DFT results

Within DFT (PBEsol), orthorhombic CsCuO$_{2}$ [Cmcm] is found to have a calculated bandgap of 0.95 eV.
Within r2SCAN-L, cubic Hf$_{3}$SnO$_{8}$ [P$\bar{4}$3m] is found to have a calculated bandgap of 4.21 eV.
gahnite (zinc aluminate) (-2.25% axial strain along [110] at fixed cross-section) was studied in TPSSh, where its calculated bandgap equals 5.27 eV.
hexagonal Gd$_{2}$Ni$_{2}$GeSi [P$\bar{6}$m2] was studied in HISS, where its calculated bandgap equals 0.00 eV.
Within MS-PBEl, triclinic CsBr$_{3}$ (cesium tribromide) [P$\bar{1}$] is found to have a calculated bandgap of 2.41 eV.
rhombohedral InAl$_{6}$N$_{7}$ [R3m] (uniaxial strain ∥ [0001]: +0.5%) was studied in DFT (r2SCAN), where its calculated bandgap equals 1.72 eV.
Within hybrid DFT (HSE06), AuCu2In [P4/mmm] (on the lattice of AuAg2In) is found to have a calculated bandgap of 0.00 eV.
ScInAl2N4 [C2/m] (+1.6% biaxial strain in the (100) plane, other dimensions held) was studied in evGW@r2SCAN, where its calculated bandgap equals 3.66 eV.
Within DD-r2SCANH, SnSiSe3 [P21/c] is found to have a calculated bandgap of 2.53 eV.
Within GW (G₀W₀@r2SCAN), cubic barium tin oxide is found to have a calculated bandgap of 2.79 eV. Experiment gives BaSnO3 (Pm-3m) a band gap of 3.0 eV.
orthorhombic Ba$_{4}$Zn$_{4}$SiGePb$_{2}$ [Imm2] was studied in SG4, where its calculated bandgap equals 0.00 eV.
rhombohedral Co$_{2}$NiGe$_{2}$ [R3m] (uniaxial strain ∥ [11$\bar{2}$0]: +0.8%) was studied in AM05, where its calculated bandgap equals 0.00 eV.